First-principles data

diamond cubic Si in Fd-3m, interstitial Zn, net spin 0 μB at charge +2 and 1 μB at charge +1 by DD-r2SCAN => (+/2+) level relative to the valence band maximum 0.26 eV, (+/2+) level's depth below the conduction band minimum 0.89 eV
fluorite cerium(IV) oxide, interstitial titanium atom (Tiᵢ) by HSE06 (remark: a lower state may be missing; less sure for a partly filled d or f shell; r2SCAN misplaces the host's 4f levels; the host's gap may be too narrow; this method missed its lab check) => (2+/4+) level relative to the valence band maximum 2.55 eV, (2+/4+) level's depth below the conduction band minimum 1.08 eV
beta-Si3N4 in P63/m, interstitial Ir, in its lowest form at each charge by r²SCAN (remark: not checked against measurements) => (0/+) level relative to the valence band maximum 2.46 eV, dε(+1/0)/dP, referenced to the VBM 9 meV/GPa, shift per unit pressure of the (+1/0) trap depth measured from the conduction band edge, EC − ET 6 meV/GPa
Mo-substitutional In in freestanding ML 2H-MoTe₂ by r2SCAN+rVV10 (remark: such values missed their lab check) => (0/+) level relative to the valence band maximum -0.15 eV, (0/+) level's depth below the conduction band minimum 1.32 eV, CTL (+1/0) w.r.t. vacuum -5.23 eV, (−/0) level relative to the valence band maximum 0.75 eV, (−/0) level's depth below the conduction band minimum 0.42 eV, CTL (0/-1) w.r.t. vacuum -4.32 eV
MgO in Fm-3m, As on O's site by DD-RSH-CAM (remark: the host's gap may be too wide; this method missed its lab check) => (+/3+) level relative to the valence band maximum 3.41 eV, (+/3+) level's depth below the conduction band minimum 5.12 eV, (0/+) level relative to the valence band maximum 3.69 eV, (0/+) level's depth below the conduction band minimum 4.84 eV, (−/0) level relative to the valence band maximum 4.60 eV, (−/0) level's depth below the conduction band minimum 3.93 eV
gallium(III) nitride, interstitial tungsten atom (Wᵢ), net spin moment: 1 μB for charge +3, 2 μB for charge +2, metastable defect configuration for charge +2 by r²SCAN (remark: this method missed its lab check) => (2+/3+) level relative to the valence band maximum 1.57 eV, (2+/3+) level's depth below the conduction band minimum 0.80 eV
h-BN in P63/mmc, La on B's site by G₀W₀@r2SCAN + r2SCAN+rVV10 relaxation energies (remark: the carriers may be the host's own; less sure for a partly filled d or f shell; the host's gap may be too narrow; not converged with the cell's size; not checked against measurements) => (0/+) level relative to the valence band maximum 1.13 eV, (−/0) level relative to the valence band maximum 5.57 eV
monoclinic zirconium oxide, pair made of carbon substituting for oxygen and an oxygen monovacancy (C_O–V_O), lowest-energy structure taken separately for each charge by r²SCAN (remark: not checked against measurements) => (−/0) level relative to the valence band maximum 3.59 eV, dε(0/-1)/dP, referenced to the VBM 7 meV/GPa, shift per unit pressure of the (0/-1) trap depth measured from the conduction band edge, EC − ET -6 meV/GPa
fluorite calcium difluoride, zinc substituting for calcium (Zn_Ca) by DD-RSH-CAM (remark: the host's gap may be too wide) => (2−/0) level relative to the valence band maximum 10.60 eV, (2−/0) level's depth below the conduction band minimum 2.74 eV
W-substitutional Ga in freestanding ML 2H-WS₂ by r2SCAN+rVV10+SOC (remark: such values missed their lab check) => (2−/−) level relative to the valence band maximum 1.88 eV, (2−/−) level's depth below the conduction band minimum -0.17 eV, CTL (-1/-2) w.r.t. vacuum -3.85 eV
3C-carborundum in F4̄3m, niobium substituting for silicon (Nb_Si) by r2SCAN with HSE06 band edges + a polaron self-interaction correction (remark: less sure for a partly filled d or f shell) => (0/+) level relative to the valence band maximum 2.05 eV, (0/+) level's depth below the conduction band minimum 0.17 eV
CuAu-ordered GaAlAs2 in P-4m2, W on Al's site, an ordered alloy by G₀W₀@r2SCAN + r2SCAN relaxation energies (remark: spin-orbit coupling matters here, and is left out; less sure for a partly filled d or f shell; not converged with the cell's size; not checked against measurements) => (−/0) level relative to the valence band maximum 1.77 eV
baddeleyite-type hafnium dioxide, pair made of fluorine substituting for oxygen and an oxygen monovacancy (F_O–V_O), on O bonded to 4 Hf at 2.20 Å on average and O bonded to 3 Hf at 2.08 Å on average, magnetization 1 μB per cell at charge +2 and 0 μB per cell at charge +1, not the lowest-energy form at charge +2 by HISS (remark: the pair isn't bound at some charges; this method missed its lab check) => (+/2+) level relative to the valence band maximum 4.04 eV, (+/2+) level's depth below the conduction band minimum 2.53 eV
alpha-Al2O3 in R-3c, F on O's site next to N on O's site, in its lowest form at each charge by r²SCAN (remark: the pair may not be bound; its two charges lie on unlike sites or axes; not checked against measurements) => (+/2+) level relative to the valence band maximum 0.00 eV, dε(+2/+1)/dP, referenced to the VBM -15 meV/GPa, shift per unit pressure of the (+2/+1) trap depth measured from the conduction band edge, EC − ET 64 meV/GPa
ferroelectric LiNbO3 in R3c, interstitial Cr by HSE06 (remark: a lower state may be missing; less sure for a partly filled d or f shell; a charge may not be stable; the host's gap is unsure; the guest may have taken a host atom's site; this method missed its lab check) => (4+/5+) level relative to the valence band maximum 0.92 eV, (4+/5+) level's depth below the conduction band minimum 4.31 eV
InAl7N8 in Cm, P on Al's site, an ordered alloy, on the 2a site with 4 N neighbours at a mean 1.91 Å by DD-RSH-CAM => (0/2+) level relative to the valence band maximum 4.11 eV, (0/2+) level's depth below the conduction band minimum 1.12 eV
interstitial sulfur embedded within a suspended 2H-phase MoS₂ monolayer subjected to 2% equibiaxial compression by r2SCAN+rVV10 (remark: the same atoms are lower as another defect; such values missed their lab check) => (−/0) level relative to the valence band maximum 1.78 eV, (−/0) level's depth below the conduction band minimum 0.25 eV, CTL (0/-1) w.r.t. vacuum -4.33 eV
LiNbO3-type lithium metatantalate, carbon substituting for tantalum (C_Ta) by HSE06 (remark: the host's gap is unsure; not checked against measurements) => (−/3+) level relative to the valence band maximum 1.81 eV, (−/3+) level's depth below the conduction band minimum 3.68 eV
indium(III) phosphide, interstitial titanium atom (Tiᵢ) by HSE06 (remark: a lower state may be missing; less sure for a partly filled d or f shell; a charge may not be stable; this method missed its lab check) => (3+/4+) level relative to the valence band maximum 0.13 eV, (3+/4+) level's depth below the conduction band minimum 1.29 eV
zinc-blende GaP in F-43m, vacancy of P next to interstitial H, in its lowest form at each charge by r²SCAN (remark: not checked against measurements) => (0/2+) level relative to the valence band maximum 0.54 eV, dε(+2/0)/dP, referenced to the VBM -69 meV/GPa, shift per unit pressure of the (+2/0) trap depth measured from the conduction band edge, EC − ET 50 meV/GPa
2H-tungsten(IV) selenide in P6₃/mmc, lead substituting for tungsten (Pb_W) by HSE06 (remark: spin-orbit coupling matters here, and is left out) => (−/0) level relative to the valence band maximum 0.61 eV, (−/0) level's depth below the conduction band minimum 0.91 eV, (2−/−) level relative to the valence band maximum 1.13 eV, (2−/−) level's depth below the conduction band minimum 0.38 eV
ordered Hf₀.₅Zr₀.₅O₂ in Cmmm, germanium substituting for hafnium (Ge_Hf) by HSE06 (remark: the host's gap may be too narrow) => (2−/0) level relative to the valence band maximum 3.91 eV, (2−/0) level's depth below the conduction band minimum 1.41 eV
zinc-blende SiGe in F-43m, Ru on Si's site, an ordered alloy, in its lowest form at each charge by HSE06 (remark: the same atoms are lower as another defect; not checked against measurements) => (−/0) level relative to the valence band maximum 1.07 eV, dε(0/-1)/dP, referenced to the VBM 5 meV/GPa, shift per unit pressure of the (0/-1) trap depth measured from the conduction band edge, EC − ET -22 meV/GPa
gallium(III) arsenide, interstitial iridium atom (Irᵢ), net spin moment: 2 μB for charge +1, 1 μB for charge 0, metastable defect configuration for charge +1 by HISS (remark: the spin is unsure; this method missed its lab check) => (0/+) level relative to the valence band maximum 0.52 eV, (0/+) level's depth below the conduction band minimum 1.20 eV